DFT results

Ta$_{36}$InSi$_{17}$C$_{18}$ (R3m, #160) was studied in r²SCAN, where its shear modulus equals 117 GPa and its elastic modulus equals 301 GPa.
La$_{2}$Cu$_{6}$Ti$_{7}$TaO$_{24}$ (R$\bar{3}$, #148) was studied in r²SCAN, where its shear modulus equals 109 GPa and its elastic modulus equals 280 GPa.
Within r2SCAN+rVV10, Sr$_{4}$PtBO$_{3}$N (P4/nmm, #129) is found to have a shear modulus of 63 GPa and an elastic modulus of 159 GPa.
Within r²SCAN, BaAl2C2 (I4/mmm) is found to have a shear modulus of 65 GPa and an elastic modulus of 160 GPa.
YGeO (P4/nmm, #129) was studied in r²SCAN, where its shear modulus equals 46 GPa and its elastic modulus equals 119 GPa.
OsRh15As8 (P-42m) was studied in r²SCAN, where its shear modulus equals 78 GPa and its elastic modulus equals 208 GPa.
LiSiO(OH)$_{3}$ (Pc, #7) was studied in r2SCAN+D4, where its shear modulus equals 29 GPa and its elastic modulus equals 73 GPa.
Within r²SCAN, high-pressure (VO)$_{2}$P$_{2}$O$_{7}$ is found to have a shear modulus of 65 GPa and an elastic modulus of 150 GPa.